{"compound": "SiH₄/NiSi(010) adsorption system, bare substrate, Pnma axes with b < a and b < c", "system": "not dissociated, surface concentration 0.89E14 cm-2", "method": "rev-vdW-DF2", "remark": "the thin slab distorts; the surface is metastable, as it has a lower form; at best metastable, as a reacted form is lower in r2SCAN+rVV10", "shortest interfacial Si-Ni bond, adsorbate Si to substrate Ni [Å]": 2.31}